| Crystal | Space group | Case | Method | Remark | Soft-phonon-limited theoretical strength (true stress) [GPa] | Critical engineering shear strain γc for the first lattice instability [%] |
|---|---|---|---|---|---|---|
| Ru | P63/mmc | sheared along [0001] on (11-20), cell otherwise free to relax | r²SCAN | not checked against measurements; approximate; only a few wavevectors were tested | 17.9 | 10.6 |